DFT results

| formula | space group | case | theory | ionisation energy [eV] | experiment |
|---|---|---|---|---|---|
| α-cristobalite GeO2 | P41212 | (001) surface, 7.2 Å film | HSE06@PBE | 9.4 | - |
| rock salt lead sulphide (001) surface | Fm-3m | 11.7 Å slab | hybrid DFT (HSE06) | 4.6 | PbS (Fm-3m): ionisation energy = 5 eV (photoemission threshold) |
| 4H-germanium (0001) surface | P63/mmc | hydrogen-terminated film, 6.7 Å thick | hybrid DFT (HSE06) | 5.0 | - |
| β-TaNO (001) surface | P21/c | 5.1 Å slab | DFT (LDA) | 7.2 | - |
| PbO (lead monoxide) | P4/nmm | 2D slab, 1 monolayer | DFT (LDA) | 4.9 | - |
| ordered K0.5Na0.5F (11-20) surface | R-3m | 8.7 Å slab | HSE06@PBE | 7.6 | - |
| RbSrCO3F | - | (11-20) slab, thickness t ≈ 8 Å | DFT (LDA) | 5.6 | - |
| 2H-molybdenum(IV) telluride | P63/mmc | 2D slab, 1 monolayer | rev-vdW-DF2 | 5.1 | MoTe2 (P63/mmc): ionisation energy = 4.9 eV ((0001) face, photoemission) |
| Si3H | - | 2D slab, F substituted for the outermost H atoms | DFT (r2SCAN) | 6.8 | - |
| SnS (tin(II) sulfide) | Pnma | (010) surface, 10.0 Å slab | DFT-PBEsol | 5.0 | SnS (Pnma): ionisation energy = 4.71 eV (single crystal, 300 K, XPS) |
| HfTiO4 | - | (001) film, about 7 Å thick (on the ordered crystal's own axes), with Se for the outermost O | DFT-PBEsol | 6.1 | - |
| Mg5CdO6 (100) surface | C2/m | 13.9 Å slab | DFT-PBE | 4.4 | - |